First-principles data

formula, symmetry, case, theory, result, lab value
Sc3Ti2Ir3, #193, -, r²SCAN, maximum on-site magnetic moment 0.07 Bohr magnetons; magnetization 0.06 T; abs((N_↑ − N_↓)/(N_↑ + N_↓)) at E_F 8 %; energy of the lowest non-ferromagnetic order relative to the ferromagnetic state 5 meV per magnetic atom, -
SrTa2O6, #162, -, r²SCAN, magnetization M 0.00 μB/atom, -
AgBe3AlO5, #160, -, r²SCAN, ρ 4.76 g/cc; signed distance to the hull of all other phases (positive above) 20 meV atom⁻¹; atomization energy per atom 5.85 eV/atom, -
CoMn4O4(PO4), #119, -, r²SCAN, magnetization M 1.14 μB/atom, -
FeMoO(PO4), #91, -, r2SCAN+U, maximum on-site magnetic moment 3.48 Bohr magnetons; magnetization 0.00 T; energy of the lowest non-ferromagnetic order relative to the ferromagnetic state -28 meV per magnetic atom, -
Fr4SnPo2Se, #8, -, r2SCAN+rVV10, V/N 53.2 Å^3/atom, -
NiVSe2, #13, -, r²SCAN, formation enthalpy -0.67 eV/atom, -
Ba2ZrTiO6, #225, -, r2SCAN+U, V/N 13.8 Å^3/atom, -
LiCa2C3H, #127, -, PBE, formation enthalpy -0.26 eV/atom, -
cubic perovskite LiBaH3, -, -, "G₀W₀@r2SCAN, before the exciton", computed G0W0 band gap without excitonic effects 4.26 eV, -
Cs2HgPb, #63, -, r2SCAN+rVV10, V/N 45.7 Å^3/atom, -
MnPd3O8, #166, -, r²SCAN, computed minimum direct energy gap 1.84 eV, -
KHf3Te6, #148, without spin polarization, r2SCAN+rVV10, G-modulus 13.8 GPa; Young's modulus E 34.1 GPa, -
CaNiF6, R-3m, -, r²SCAN, magnetization M 0.00 μB/atom, -
MnZnSb, P21/m, -, r²SCAN, ρ 7.09 g/cc; signed distance to the hull of all other phases (positive above) 38 meV atom⁻¹; density of states at the Fermi level 0.40 per eV per atom, "MnZnSb (ZrSiSe type, P4/nmm): density = 7.11 g/cm³ (refined occupancies Mn 0.889, Zn 0.942, X-ray diffraction)"
CaCu5-type LaNi5, #191, -, PBE, magnetization M 0.24 μB/atom, -
Y2RuIrGa2, #31, -, PBE, G-modulus 24.3 GPa; Young's modulus E 68 GPa, -
CsEuCl3, #221, -, PBE, V/N 36.6 Å^3/atom, -
Ta2ReB6, #187, -, PBE, bulk modulus B 298 GPa, -
CsMgI3, #221, -, rev-vdW-DF2, magnetization M 0.00 μB/atom, -
HP-Bi2O3, -, -, r²SCAN, magnetization M 0.00 μB/atom, -
Mn2TlAsTe, P4/nmm, -, r2SCAN+rVV10, formation enthalpy -0.39 eV/atom, -
Li2MgSi, #216, -, r²SCAN, computed band gap 0.30 eV, -
Li5CdSnSb, R3m, -, r2SCAN+rVV10, ρ 4.37 g/cc; atomization energy per atom 2.48 eV/atom, -